Simulation summary

Calculations on a freestanding (011)-oriented Hf0.5Zr0.5O2 thin film 8 cation layers thick, cut from the ferroelectric orthorhombic Pca2_1 phase (P ∥ c, alternating Hf/Zr planes, 3 NH3(ads)/37 Å² on each face) with r2SCAN+rVV10 (remark: not checked against measurements) yield a ⟨q_Bader⟩ of cations in cation layer 7 (numbered from the surface that P points to) of 2.66 e and a ⟨q_Bader⟩ of cations in cation layer 8 (numbered from the surface that P points to) of 2.64 e. With r2SCAN+rVV10, we obtain for a free-standing (101) film of 8 cation layers cut from polar orthorhombic (Pca21) HfO2 (polar axis c, with 2 × (OH⁻ added on the positive face and H⁺ added on the negative face) per 36 Å² cell) (remark: not checked against measurements) a ⟨q_Bader⟩ of cations in cation layer 7 (numbered from the surface that P points to) of 2.65 e and a ⟨q_Bader⟩ of cations in cation layer 8 (numbered from the surface that P points to) of 2.60 e.